First-principles data

Within GGA-PBE, Al4Sb2AsP (P-42m, No. 111) is found to have a hole mass (harmonic mean over directions) of 0.204 m_e, a shear modulus (Hill average) of 34.78 GPa, a Young's modulus (Hill average) of 87.44 GPa, an elastic constant C11 of 92.62 GPa and an elastic constant C12 of 43.59 GPa. AlGa3O6 (R3) was studied in PBE+D3, where its hole mass (harmonic mean over directions) equals 1.528 m_e.